With a fit to the RPA's screening (on r2SCAN's bands), we obtain for Bi3VO7 (P-1) an inverse screening length of 1.31 Å⁻¹.
Calculations on monoclinic Cu2SiS3 (Cc) with a fit to the RPA's screening (on r2SCAN's bands) yield an inverse screening length of 1.31 Å⁻¹.